At the r2SCAN meta-GGA level, Sn2Li2Te3 [R-3m, rhombohedral] shows a total magnetic moment per atom of 0.00 μB per atom.
According to r2SCAN meta-GGA, Pt2GaGe [P21] has a total magnetic moment per atom of 0.00 μB per atom.
According to r2SCAN meta-GGA, In2SiO5 [P21/c] has a total magnetic moment per atom of 0.00 μB per atom.
According to r2SCAN0, Ca7Mg16GeF48 [P1] has a total magnetic moment per atom of 0.00 μB per atom.